Simulation summary

CsSbPo2 (P21/c, #14) / r2SCAN+rVV10 / shortest Sb–Po bond length 2.87 angstrom / shortest Cs–Sb bond length 3.85 angstrom
fergusonite YNbO4 (C2/c) / r²SCAN / shortest Nb–O bond length 1.85 angstrom / shortest Y–O bond length 2.31 angstrom
Si2Te2I (P-1, #2) / r2SCAN+rVV10 / Si–Si nearest-neighbor distance 2.34 angstrom / shortest Si–I bond length 2.48 angstrom / shortest Si–Te bond length 2.50 angstrom
I-copper tungsten sulfide (I-42m, #121) / r2SCAN+rVV10 / shortest W–S bond length 2.23 angstrom / shortest Cu–S bond length 2.30 angstrom
trisilver tetroxide (Ag3O4) (P21/c, #14) / r²SCAN / shortest Ag–O bond length 2.03 angstrom
C8H5CuN7O2 (P-1, #2) / r2SCAN+rVV10 / shortest C–H bond length 1.08 angstrom / N–N nearest-neighbor distance 1.14 angstrom / shortest C–O bond length 1.26 angstrom / shortest C–N bond length 1.31 angstrom / C–C nearest-neighbor distance 1.38 angstrom / shortest Cu–O bond length 1.94 angstrom
SnGe6Se8 (R-3, #148) / r2SCAN+rVV10 / shortest Ge–Se bond length 2.52 angstrom / shortest Sn–Se bond length 2.72 angstrom
TiSn(PO4)2 (P21/m, #11) / r2SCAN+rVV10 / shortest P–O bond length 1.48 angstrom / shortest Ti–O bond length 1.86 angstrom / shortest Sn–O bond length 2.12 angstrom
Ba3V4O13 (C2/c) / r²SCAN / shortest V–O bond length 1.65 angstrom / shortest Ba–O bond length 2.68 angstrom
KVO2(SO4)·3H2O (P21, #4) / r²SCAN / shortest H–O bond length 0.97 angstrom / shortest S–O bond length 1.45 angstrom / shortest V–O bond length 1.61 angstrom / shortest K–O bond length 2.75 angstrom
TlSbO2 (C2/c) / r2SCAN+rVV10 / shortest Sb–O bond length 2.01 angstrom / shortest Tl–O bond length 2.59 angstrom
Ca2Hf3O8 (C2/m) / r²SCAN / shortest Hf–O bond length 2.03 angstrom / shortest Ca–O bond length 2.34 angstrom
Sb2P4O13 (C2/c, #15) / r2SCAN+rVV10 / shortest P–O bond length 1.47 angstrom / shortest Sb–O bond length 2.04 angstrom
silver indium aluminum selenide (Ag3InAl2Se6) (I-4, #82) / r2SCAN+rVV10 / shortest Al–Se bond length 2.39 angstrom / shortest In–Se bond length 2.59 angstrom / shortest Ag–Se bond length 2.63 angstrom
Gd2SiCl2 (P-3m1) / r2SCAN+rVV10 / shortest Gd–Cl bond length 2.83 angstrom / shortest Gd–Si bond length 2.88 angstrom
Ba-Sr-Pd compound BaSr3Pd (Cmc21, #36) / r2SCAN+rVV10 / shortest Sr–Pd bond length 3.00 angstrom / shortest Ba–Pd bond length 3.05 angstrom